Calculations on a Ga atom (bonded to 4 O; 3.71 Å from the defect) at interstitial H (charge -1; as H on metal; nearest metals In at 1.7 Å, Ga at 3.1 Å, Ga at 3.5 Å, Zn at 3.7 Å and Ga at 3.7 Å) in low-density non-crystalline InGaZnO4 (mass density 5.24 g/cm³) with LAK on r²SCAN geometries (remark: such values missed their lab check; a learned potential made the glass; usually not the lowest form at this charge; the sign means little, as η is near 1) yield a ⁷¹Ga quadrupole coupling C_Q (eQV_zz/h) of 28.9 MHz.
Calculations on a Ga atom (bonded to 5 O; to 4 O without the defect; 2.76 Å from the defect) at interstitial H (charge -1; as a hydroxyl; nearest metals Ga at 2.6 Å, Ga at 2.6 Å, Ga at 2.8 Å, Ga at 2.8 Å and Ga at 2.9 Å) in amorphous form of Ga2O3 with r²SCAN (remark: such values missed their lab check; a learned potential made the glass; metals trap two of the electrons, and in HSE06 such forms are almost never as stable as charge +1; the sign means little, as η is near 1) yield a ⁷¹Ga quadrupole coupling C_Q (eQV_zz/h) of 18.4 MHz and a quadrupolar asymmetry parameter η_Q of 0.95.